First-principles data

HSE06 ΔSCF on r2SCAN+rVV10 geometries predicts that a C atom (bonded to H, 2 C and Hf) of intact adsorbed HfCp(NMe2)3 on bare β-Ga2O3(010) (coverage 0.73 per nm²) (remark: not checked against measurements; the surface is metastable, as it has a lower form; partly dissociated, with a bond stretched by over 18%; a bond of the surface opens) has a C 1s ΔBE relative to C bound to H, 2 C and Hf in gaseous CpHf[N(CH3)2]3 of -0.65 eV. RPBE ΔSCF on r2SCAN+rVV10 geometries gives a C atom (bonded to 3 H and O; one of 4 alike) of intact adsorbed Sn(OMe)4 on clean (111) surface of copper (surface concentration Γ = 1.14 nm⁻²) (remark: its lab check passed, but had no case like this; partly dissociated, with a bond stretched by over 18%; the hole is probably overscreened in this small cell; a charge-transfer final state, so the main line may lie higher) a binding energy of the C 1s photoemission line (zero at the Fermi level, calibrated using one measured line) of 286.35 eV. PBEsol + non-self-consistent spin-orbit coupling on rescaled r2SCAN geometries predicts that a freestanding 2.48 nm thick membrane with (010) surface orientation, made of ZrSi2 (space group Cmcm) (16-atomic-layer slab, both surfaces Si-terminated, unrelaxed spacing of 2.14 Å to the subsurface Zr layer, T = 300 K, transport along [001]) (remark: not checked against measurements) has a G_ball/W of 13.3 G₀/nm, a specific ballistic conductance Gb/A of 0.418 ×10¹⁵ S/m², a bulk-normalized ballistic conductance per area of 1.11 and a conductivity normalised by its bulk value at the same constant τ of 0.956. rev-vdW-DF2 predicts that the band of the skeletal bend at N bonded to two C and two Ru (mixed with the rock of CH3 bonded to N; symmetric Ru-N stretch of N bonded to two C and two Ru; the highest in wavenumber of 3 such; one mode per cell) at the reacting site before the step NMe2* → MeN=CH2* + H* (earlier: NMe2 is adsorbed alone) on clean (0001) surface of ruthenium (supercell cross-section 1.0 nm²) (remark: such values missed their lab check in r2SCAN+rVV10) has a harm. freq. of 503 cm^-1. r2SCAN+rVV10 on rev-vdW-DF2 geometries gives an ordered monolayer of the amine C4H11N (R-NH2 → RNH2*, R = butyl) on (110) face of bare tantalum (4.35 molecules/nm², 1 per cell) (remark: this kind of calculation missed its lab check; such changes were mostly too negative) a Φ_coated − Φ_uncoated of -2.95 eV. r2SCAN with half a core hole predicts that an O atom (neighbours Ga at 1.84 Å (which has 4 O), Ga at 1.97 Å (5 O), In at 2.09 Å (6 O)) in amorphous 2:3:1 indium-gallium-zinc oxide (defect-free quenched configuration #8, spectral broadening 1 eV, measured ZnO peak used as the energy calibration standard) (remark: not checked against measurements; a learned potential made the glass) has an oxygen K-edge photoabsorption cross section at peak 1 of 2 of 1.18 Mb and a σ_peak (O K-edge, 2nd of 2 peaks) of 1.23 Mb. HSE06 at r2SCAN's lattice predicts that C_As in zinc blende AlAs (charge -1, Td symmetry, local vibrational mode: the 3rd highest of 4, mostly of atoms other than the defect's C, degenerate, in a phonon gap) (remark: its lab check passed, but had no case like this) has a vibrational wavenumber in the harmonic approximation using a cell with 64 sites and a single k point of 290 cm^-1. r2SCAN meta-GGA predicts that a Ga atom (neighbours O at 1.86, 1.87 and 2.06 Å; nearest metal Ga at 3.01 Å; 1.84 Å from the defect) with the most spin in its sphere at an O vacancy holding one H (charge 0; as H on metal; the missing O was bonded to 2 Ga and 1 Zn; nearest metals Ga at 1.8 Å, Ga at 1.8 Å, Ga at 3.5 Å, Zn at 3.6 Å and Zn at 3.6 Å) in gallium zinc oxide (amorphous, 1 Ga per 1 Zn) (remark: a learned potential made the glass; this form is never the stable one in HSE06) has a spin-up minus spin-down s-electron count in the atomic PAW sphere of 0.213 electrons, a p-electron spin moment of the atom within its PAW sphere of 0.112 electrons and an on-site d spin population (PAW sphere) of -0.001 electrons.